When LaCoRh2B [P4/mmm] is calculated with r²SCAN, the nearest-neighbour bond length d(Co–B) is 2.04 Å, the nearest-neighbour bond length d(Rh–B) is 2.14 Å and the nearest-neighbour bond length d(La–Rh) is 2.95 Å. We ran r²SCAN+rVV10 on C14H14N2O4Zn [P-1] and found that its nearest-neighbour bond length d(H–C) is 1.08 Å, its nearest-neighbour bond length d(C–O) is 1.26 Å, its nearest-neighbour bond length d(N–C) is 1.34 Å, its nearest-neighbour spacing d(C–C) is 1.38 Å and its nearest-neighbour bond length d(Zn–O) is 2.02 Å. We ran r²SCAN on CoSe3U [Pnma] and found that its nearest-neighbour bond length d(Co–Se) is 2.44 Å and its nearest-neighbour bond length d(U–Se) is 2.82 Å. When CeInNa2Te4 [P2/m] is calculated with r²SCAN+rVV10, the nearest-neighbour bond length d(In–Te) is 3.02 Å, the nearest-neighbour bond length d(Ce–Te) is 3.15 Å and the nearest-neighbour bond length d(Na–Te) is 3.17 Å. When ordered Y3GeTe1.5Se0.5 [C2/m] is calculated with r²SCAN+rVV10, the nearest-neighbour bond length d(Y–Ge) is 2.81 Å, the nearest-neighbour bond length d(Y–Se) is 2.93 Å and the nearest-neighbour bond length d(Y–Te) is 3.09 Å. When Cl10Cs3Nb2O [I4/mmm] is calculated with r²SCAN+rVV10, the nearest-neighbour bond length d(Nb–O) is 1.88 Å, the nearest-neighbour bond length d(Nb–Cl) is 2.40 Å and the nearest-neighbour bond length d(Cs–Cl) is 3.45 Å. When C7H13N13O5 [P-1] is calculated with r²SCAN+rVV10, the nearest-neighbour bond length d(H–O) is 0.97 Å, the nearest-neighbour bond length d(H–N) is 1.01 Å, the nearest-neighbour bond length d(C–H) is 1.08 Å, the nearest-neighbour spacing d(N–N) is 1.28 Å, the nearest-neighbour bond length d(C–N) is 1.31 Å and the nearest-neighbour bond length d(O–N) is 1.34 Å. When LaNpSe4Tl2 [P2/m] is calculated with r²SCAN+rVV10, the nearest-neighbour bond length d(Np–Se) is 2.95 Å, the nearest-neighbour bond length d(La–Se) is 3.00 Å and the nearest-neighbour bond length d(Tl–Se) is 3.30 Å. We ran r²SCAN on Ba2Ir3 [Cmce] and found that its nearest-neighbour spacing d(Ir–Ir) is 2.59 Å and its nearest-neighbour bond length d(Ba–Ir) is 3.24 Å. When Br6CdIr [C2/m] is calculated with r²SCAN+rVV10, the nearest-neighbour bond length d(Ir–Br) is 2.45 Å and the nearest-neighbour bond length d(Cd–Br) is 2.74 Å. We ran r²SCAN on KBaRu2O8 [C2/m] and found that its nearest-neighbour bond length d(Ru–O) is 1.74 Å, its nearest-neighbour bond length d(Ba–O) is 2.68 Å and its nearest-neighbour bond length d(K–O) is 2.80 Å. When NaZnAsO4·2H2O [P-1] is calculated with r²SCAN, the nearest-neighbour bond length d(H–O) is 0.97 Å, the nearest-neighbour bond length d(As–O) is 1.67 Å, the nearest-neighbour bond length d(Zn–O) is 1.93 Å and the nearest-neighbour bond length d(Na–O) is 2.28 Å. When Ba10CuO20Ru4 [I4/m] is calculated with r²SCAN+U, the nearest-neighbour bond length d(Ru–O) is 1.90 Å, the nearest-neighbour bond length d(Cu–O) is 1.99 Å and the nearest-neighbour bond length d(Ba–O) is 2.68 Å. When Al2Y3Zn4 [C2/m] is calculated with r²SCAN, the nearest-neighbour spacing d(Zn–Zn) is 2.55 Å, the nearest-neighbour bond length d(Zn–Al) is 2.57 Å and the nearest-neighbour bond length d(Y–Zn) is 3.00 Å. We ran r²SCAN on IrO6SiSr [P312] and found that its nearest-neighbour bond length d(Si–O) is 1.79 Å, its nearest-neighbour bond length d(Ir–O) is 1.93 Å and its nearest-neighbour bond length d(Sr–O) is 2.51 Å. We ran r²SCAN on AuBaZn [C2/m] and found that its nearest-neighbour bond length d(Au–Zn) is 2.63 Å and its nearest-neighbour bond length d(Ba–Au) is 3.34 Å. When B3MoSc [Cmcm] is calculated with r²SCAN, the nearest-neighbour spacing d(B–B) is 1.80 Å, the nearest-neighbour bond length d(Mo–B) is 2.37 Å and the nearest-neighbour bond length d(Sc–B) is 2.45 Å. When As3SiTi2 [P-4m2] is calculated with r²SCAN, the nearest-neighbour bond length d(Si–As) is 2.49 Å and the nearest-neighbour bond length d(Ti–As) is 2.68 Å. We ran r²SCAN on Ca2O8Te3 [P-1] and found that its nearest-neighbour bond length d(Te–O) is 1.86 Å and its nearest-neighbour bond length d(Ca–O) is 2.30 Å. We ran r²SCAN on Mg3N4Tc [Pmn2_1] and found that its nearest-neighbour bond length d(Tc–N) is 1.84 Å and its nearest-neighbour bond length d(Mg–N) is 2.05 Å. When Cl6InNaU [P-31c] is calculated with r²SCAN+U, the nearest-neighbour bond length d(U–Cl) is 2.64 Å, the nearest-neighbour bond length d(Na–Cl) is 2.81 Å and the nearest-neighbour bond length d(In–Cl) is 3.18 Å. When FeNa4O6Sb [C2] is calculated with r²SCAN+U, the nearest-neighbour bond length d(Sb–O) is 2.01 Å, the nearest-neighbour bond length d(Fe–O) is 2.06 Å and the nearest-neighbour bond length d(Na–O) is 2.26 Å. When Co5Pt [P4/mmm] is calculated with r²SCAN, the nearest-neighbour spacing d(Co–Co) is 2.45 Å and the nearest-neighbour spacing d(Pt–Pt) is 2.61 Å. When Ir3LaZn2 [P6/mmm] is calculated with r²SCAN, the nearest-neighbour bond length d(Ir–Zn) is 2.55 Å and the nearest-neighbour bond length d(La–Zn) is 3.16 Å. When Br3InLiRb [P2_1/m] is calculated with r²SCAN+rVV10, the nearest-neighbour bond length d(Li–Br) is 2.47 Å, the nearest-neighbour bond length d(In–Br) is 2.94 Å and the nearest-neighbour bond length d(Rb–Br) is 3.37 Å. When CrIr4V3 [Cmmm] is calculated with r²SCAN, the nearest-neighbour bond length d(V–Ir) is 2.57 Å and the nearest-neighbour bond length d(V–Cr) is 2.62 Å. We ran r²SCAN on InSrZn [P-6m2] and found that its nearest-neighbour bond length d(Zn–In) is 2.78 Å and its nearest-neighbour bond length d(Sr–Zn) is 3.45 Å. When F6PbTc [C2/m] is calculated with r²SCAN, the nearest-neighbour bond length d(Tc–F) is 1.94 Å and the nearest-neighbour bond length d(Pb–F) is 2.45 Å. When ordered BaIn0.5Al3.5 [P-4m2] is calculated with r²SCAN, the nearest-neighbour spacing d(Al–Al) is 2.68 Å, the nearest-neighbour bond length d(In–Al) is 2.79 Å and the nearest-neighbour bond length d(Ba–Al) is 3.54 Å. When Mn3NiPt4 [I4/mmm] is calculated with r²SCAN, the nearest-neighbour bond length d(Mn–Pt) is 2.68 Å and the nearest-neighbour bond length d(Ni–Pt) is 2.68 Å. When NiO8Re2 [C2/m] is calculated with r²SCAN+U+rVV10, the nearest-neighbour bond length d(Re–O) is 1.71 Å and the nearest-neighbour bond length d(Ni–O) is 2.01 Å. When Cl8Cs2TlU [P2/m] is calculated with r²SCAN+U, the nearest-neighbour bond length d(U–Cl) is 2.53 Å, the nearest-neighbour bond length d(Tl–Cl) is 3.08 Å and the nearest-neighbour bond length d(Cs–Cl) is 3.26 Å.